RPBE//rev-vdW-DF2 run on AlH(CH3)2_ad on the Al3Sc(111) facet terminated by both Al and Sc and already bearing I adatoms at an areal density of 5.2 nm⁻², 1.16 nm² of surface per periodic cell (remark: the same calculation in rev-vdW-DF2 missed its lab check on clean surfaces; an adsorbed state may be short-lived; it binds differently on the clean surface) finished: change in adsorption energy from the clean surface (positive if weaker) = 0.69 eV
r2SCAN+rVV10 run on a single Os adatom on Pd(100) (remark: this method missed its lab check on metal adatoms; the adatom is metastable, as it's lower once it enters or rearranges the surface; the slab's magnetism may be an artefact) finished: adsorption energy from the free atom (negative if bound) = -5.776 eV
rev-vdW-DF2 run on one iridium atom incorporated on the silicon sublattice in the outermost plane of the silicon-terminated (10-12) face of TaSi2, optimized geometry has Ir off its nominal site (remark: this method missed its lab check on pure metals) finished: substitution energy (Ir taken from solid Ir, Si returned to solid Si) = 1.50 eV, segregation energy (from the like site 4.2 Å deep, negative if this site is favored) = 0.26 eV
transition-state theory on RPBE//r2SCAN+rVV10 run on low-cristobalite SiO2(101) carrying 4.9 single (Q³) SiOH groups per 100 Å², reaction O-Mg(C5H5)* + N2H4 → O-Mg(NHNH2)* + CpH (co-reactant's ligand exchange; following O-H* + MgCp2 → O-Mg(C5H5)* + CpH; the grafted Mg is bonded to one O and one OH of the surface), calculated in a cell of 1.63 square nanometers (remark: r2SCAN+rVV10 missed its lab check on barriers; a lower path may exist) finished: log10 of the rate constant of crossing the barrier in s⁻¹ (from the adsorbed state, 400 °C) = 7.6
RPBE-D3//r2SCAN+rVV10 run on SiH2(NMe2)2 adsorbed on Si(111), with one H on each top Si atom, coverage 0.87 per nm², intact (remark: not checked against measurements) finished: adsorption energy (negative if bound) = -0.41 eV
DFT-PBEsol run on antipolar orthorhombic (Pbca) Hf0.5Zr0.5O2 with uncompensated vacancies on 1.56% of the O sites, clamped to the polar phase's (111) plane at +2% biaxial strain, in its own lowest orientation, one quasi-random Hf16Zr16O63 cell (remark: not checked against measurements) finished: energy relative to the polar Pca21 film = -7.2 meV per formula unit
DFT-r2SCAN run on amorphous mixed oxide of indium, gallium and zinc in the atomic proportions 2:1:2, O atom (neighbours Zn at 1.97 Å (which has 4 O), Zn at 2.09 Å (5 O), In at 2.10 Å (5 O), In at 2.18 Å (6 O)), melt-quench model no. 7, without defects (remark: not checked against measurements; a learned potential made the glass) finished: initial-state O 1s binding-energy shift (relative to its element's mean in the defect-free film) = -0.32 eV
DFT-r2SCAN run on TiAl (P4/mmm), isolated [100] wire in vacuum, 0.56 nm in diameter,, 4-atom-cell indexing, 6-atom period of composition Al3Ti3, T = 300 K, transport along the wire axis (remark: not checked against measurements; magnetic here, unlike the bulk, perhaps spuriously; functionals differ widely on its moments; another spin state competes) finished: ballistic conductance (Fermi level shifted by -0.2 eV) = 1.89 G₀, ballistic conductance (Fermi level shifted by -0.1 eV) = 1.14 G₀, ballistic conductance (Fermi level shifted by +0.1 eV) = 1.22 G₀, ballistic conductance (Fermi level shifted by +0.2 eV) = 1.49 G₀
DFT-HSE06 run on α-Al2O3, substitutional Co impurity at the Al site (Co_Al), charge -2, spin 1, about C3 symmetry, nucleus: Al with 6 O at 1.77 to 2.02 Å, 3.18 Å from the atom with the most spin, mean of 3 alike (remark: the isotropic part lacks core polarization) finished: isotropic ²⁷Al hyperfine coupling a = -0.66 MHz, axial ²⁷Al hyperfine coupling b (A∥ = a + 2b) = 0.62 MHz
DFT-HSE06 run on ZrSiO4 (I41/amd), vacancy of O next to a vacancy of Si, charge -3, spin 1/2, about Cs symmetry, nucleus: O with 1 Si at 1.60 Å and 2 Zr at 2.12 to 2.26 Å, 5.82 Å from the atom with the most spin finished: principal ¹⁷O hyperfine value (smallest in size) = -8.07 MHz, principal ¹⁷O hyperfine value (middle in size) = -8.28 MHz, principal ¹⁷O hyperfine value (largest in size) = -10.6 MHz, core-polarization part of the isotropic ¹⁷O hyperfine coupling = 0.36 MHz
PBEsol on rescaled r2SCAN geometries run on CoSi (P2_13), self-supporting film (orientation (100), thickness 1.1 nm), 20 atomic planes, top and bottom both Co/Si-terminated, each 0.87 Å from the next Co/Si layer inward as cut, ordered overlayer of 5.2 N adatoms per nm² on the upper surface (remark: not checked against measurements) finished: adsorption energy per N atom (against ½ N2, negative if bound, without zero-point energy) = 0.11 eV
r2SCAN with HSE06 band edges run on ordered In0.25Al0.75P (P-43m), Fe interstitial (Fe_i), alloy with ordered site occupancies (remark: a lower state may be missing) finished: lowest stable charge = 0.00 e